DFT results

According to PBEsol on HSE06 geometries, substitutional Ti on the Ga site in zinc-blende GaAs (charge -1, spin 1, about Td symmetry, nucleus: As with 4 Ga at 2.44 to 2.45 Å, 6.21 Å from the atom with the most spin, mean of 12 alike) (remark: the isotropic part lacks core polarization; in a test radical the isotropic part was over 25% off the all-electron value) has a Fermi contact hyperfine constant of ⁷⁵As of 4.44 MHz and a ⁷⁵As anisotropic hyperfine constant b (A∥ = a + 2b) of 0.27 MHz.